Calculated properties

We ran HISS on Mg5CdTe2SSe3 (space group Pmm2) (remark: doubtful: it includes the strain energy of another functional's geometry) and found that its energy of mixing from Mg5CdS3Se3 and Mg5CdTe3Se3 in the Pmm2 structure is 17.70 meV/atom. We ran HISS on Mg₅CdTeS₂Se₃ (space group Pmm2) (remark: doubtful: it includes the strain energy of another functional's geometry) and found that its energy of mixing from Mg5CdS3Se3 and Mg5CdTe3Se3 in the Pmm2 structure is 24.19 meV/atom.